Calculated properties

## clean Ru(0001), reaction Ru(EtCp)2 → C14H17Ru* + H* (by C-H scission; Ru(EtCp)2 = bis(ethylcyclopentadienyl)ruthenium) at a full inhibitor layer of thiophene (bound by thiophene → C4H4S*; 2.5 per nm²), 1.57 nm² cell, gas at 10 Pa
transition-state theory on rev-vdW-DF2//r²SCAN+rVV10 results
remark: not checked against measurements; with estimated vibrations
Arrhenius activation energy for reaction from the adsorbed state (250 °C): 0.72 eV
log10 of the surface reaction rate constant relative to the adsorbed state, k in s⁻¹, T = 250 °C: 5.9
log10(k_−1/s⁻¹) for the reverse step at 250 °C: 12.8
log10 of the reaction probability at 250 °C: -5.2

## one Sb atom on free-standing monolayer 1H-MoSe2 with one Mo vacancy
HSE06+rVV10 on r²SCAN+rVV10 geometries results
remark: the same calculation in r2SCAN+rVV10 missed its lab check
binding strength at the deepest site, measured from the isolated atom (positive if bound): 4.95 eV
lowest-energy-site energy with respect to an adatom on the pristine monolayer: -4.61 eV

## H/Ge(100)-(2×1) at one H per dimer atom, reaction GeH4 → GeH3* + H*, 1.28 nm² cell
rev-vdW-DF2//r²SCAN+rVV10 results
remark: not checked against measurements
E(adsorbed products) − E(separated reactants): -0.23 eV

## pristine am-InGaZnO$_4$ surface, C atom (in C6H18N3Ti; bonded to 3 H and N; one of 6 alike) of reacted Ti(NMe2)4 (split into C6H18N3Ti (on O and Zn) and C2H6N (on Ga)), coverage 0.86 per nm²
PBEsol ΔSCF on r²SCAN+rVV10 geometries results
remark: its lab check passed, but had no case like this; one small patch, and a learned potential made the glass; other products may be lower
E$_B$(C 1s) (adsorbate-free surface E$_{vac}$ = 0, calibrated to one experimental line): 291.68 eV

## one iron atom on an unsupported 1T-HfSe$_2$ monolayer with two selenium vacancies, one on each side, at the closest possible distance
HSE06+rVV10 on r²SCAN+rVV10 geometries results
remark: the same calculation in r2SCAN+rVV10 missed its lab check; the empty opening is metastable
binding strength at the deepest site, measured from the isolated atom (positive if bound): 3.39 eV
transition-state energy relative to the isolated atom, for passage through the sheet: -2.25 eV
lowest-energy-site energy with respect to an adatom on the pristine monolayer: -0.84 eV
energy difference between the penetration transition state and an adatom on the pristine sheet, positive if the transition state is higher: 0.30 eV

## amorphous Si2N2O with 1.7 NH2, 3.4 OH and 3.4 NH per nm², reaction Mo(CO)6 → Mo(CO)5* + CO, 1.18 nm² cell
r²SCAN+rVV10 results
remark: one patch of a glass that a learned potential made; the slab has a lower form
d$_{TS}$(Mo–O) of the bond formed in the reaction: 2.73 Å
d$_{TS}$(Mo–C) of the bond cleaved in the reaction: 2.71 Å
lower bound for the imaginary normal-mode frequency of the first-order saddle point: 127 cm^-1
ZPE correction to the transition-state energy, relative to the separated reactants: -0.02 eV

## β-Si3N4(0001) with 6.0 NH2 and 6.0 NH per nm², band of the bend of NH bonded to two Si (mixed with the antisymmetric Si-N stretch of NH bonded to two Si; the higher in wavenumber of 2 such; one mode per cell) at the reacting site after the step N-H* + MoF6 → N-MoF5* + HF, 1.5 nm² cell
PBEsol results
remark: such values missed their lab check in r2SCAN+rVV10; the product may have lower forms
harmonic vibrational frequency: 1141 cm^-1

## HfCl$_4$ on the pristine trigonal α-quartz SiO$_2$ (0001) surface closed by siloxane bridges, coverage 0.70 per nm², intact
rev-vdW-DF2//r²SCAN+rVV10 results
remark: not checked against measurements
ΔE$_{ads}$ (negative means binding): -0.34 eV

## gaseous RuI4, name: ruthenium tetraiodide
ωB97M-V//ωB97X-D3(BJ) results
lowest-energy spin multiplicity: 1

## zinc blende ZnO with uncompensated vacancies on 2.08% of the O sites, stress-free, Zn48O47 cell
r²SCAN results
remark: not checked against measurements
a-axis length: 4.538 Å

## breakup of the free negative ion TeHI⁻ into TeI and H⁻ fragments
ωB97M-V//ωB97X-D3(BJ) results
remark: not checked against measurements
dissociation energy (T = 0 K): 3.70 eV

## few-layer WS$_2$ (N = 4, stacking order AbA BcB AbA BcB), sites lettered from the bottom, anions in capitals
r²SCAN+rVV10 results
remark: not checked against measurements
electrostatic potential offset of layer 2 relative to layer 1 (averaged over each layer's atoms, layers labelled from the bottom): -46.1 mV
areal density of electrons transferred upward from layer 1 to layer 2: 1.62 ×10¹² cm⁻²
electrostatic potential offset of layer 3 relative to layer 2 (averaged over each layer's atoms, layers labelled from the bottom): 54.0 mV
areal density of electrons transferred upward from layer 2 to layer 3: -1.73 ×10¹² cm⁻²
electrostatic potential offset of layer 4 relative to layer 3 (averaged over each layer's atoms, layers labelled from the bottom): -60.4 mV
areal density of electrons transferred upward from layer 3 to layer 4: 1.73 ×10¹² cm⁻²